| formula | symmetry | case | functional | remark | net magnetization [μ_B/atom] |
|---|---|---|---|---|---|
| Pt3IrEu2 | R-3m, no. 166 | - | r2SCAN meta-GGA | - | 2.30 |
| Fe2YLaCGe2 | Cm, no. 8 | (010) facet, 8.0 Å slab | HSEsol | - | 0.58 |
| Au4Mn3 | I4/mmm, no. 139 | (110) facet, 4.7 Å slab | r2SCAN meta-GGA | not the ground state | 1.96 |
| WMnAl2O8 | Cmmm, no. 65 | (010) facet, 9.7 Å slab | TASK | - | 0.25 |
| CoWGe | P-62m, no. 189 | (10-10) facet, 15.6 Å slab | HSE12s | doubtful: the cells may be in different spin or electronic states, so their differences needn't come from the stated change | 0.70 |
| Ni8Te | I4/mmm | (001) surface, 5.4 Å film | r2SCAN meta-GGA | - | 0.51 |
| GaMnB | Cmmm, no. 65 | (110) facet, 11.1 Å slab | HISS | - | 0.93 |
| VTiO4 | C2221, no. 20 | (110) facet, 4.6 Å slab | HSE06 hybrid DFT | - | 0.17 |
| Ni3Pd | R-3m, no. 166 | (10-10) facet, 4.4 Å slab | r2SCAN meta-GGA | - | 0.74 |
| Mg2MnGaN4 | Pmn21 | (110) surface, 8.5 Å film | SCAN | - | 0.25 |
| Co3Mo | Pmmn, no. 59 | - | WC | - | 0.34 |
| FeMnTa2 | P4/mmm, no. 123 | (110) facet, 6.4 Å slab | DFT (PBEsol) | - | 0.20 |
| Zn4Ni11CoC2 | Fmmm, no. 69 | - | optPBE-vdW | - | 0.07 |
| CeTeCl | - | thin film exposing the (001) face, around 8 angstroms thick, outermost tellurium swapped out for selenium | HSE12s | - | 0.33 |
| Fe3W | Pm-3m, no. 221 | - | r2SCAN meta-GGA | - | 0.97 |
| VScO3 | R-3, no. 148 | (11-20) facet, 7.7 Å slab | r2SCAN meta-GGA | - | 0.40 |
| NiCo3 | Pm-3m, no. 221 | - | DFT (PBEsol) | - | 1.39 |
| CuRu | - | thin film exposing the (11-20) face, around 8 angstroms thick, outermost ruthenium swapped out for cobalt | DFT-LDA | - | 0.31 |
| CoIr8 | I4/mmm, no. 139 | (100) facet, 4.0 Å slab | r2SCAN meta-GGA | - | 0.29 |
| ScFeIrRh | F-43m | - | r2SCAN meta-GGA | - | 1.17 |
| Ga2TiZr2 | P4/mbm, no. 127 | (101) facet, 9.9 Å slab | DFT (PBEsol) | - | 0.06 |
| Zn2Fe | Cmcm, no. 63 | (001) facet, 6.3 Å slab | r2SCAN+rVV10 | - | 0.88 |
| MnNaRb2O4 | P21/m, no. 11 | (010) facet, 8.9 Å slab | DFT (PBEsol) | - | 0.25 |
| AgNi3In | C2/m | - | r2SCAN meta-GGA | - | 0.19 |